| formula | symmetry | system | theory | remark | isotropic component of the aluminum-27 hyperfine interaction [MHz] | b(²⁷Al) = (A_∥ − A_iso)/2 [MHz] |
|---|---|---|---|---|---|---|
| wurtzite AlN | P63mc | Ni on Al's site, charge +1, spin 1, about C3v symmetry, nucleus: Al with 4 N at 1.89 Å, 5.03 Å from the atom with the most spin | r2SCAN on HSE06 geometries | may be spin-contaminated; the isotropic part lacks core polarization | -0.37 | 0.09 |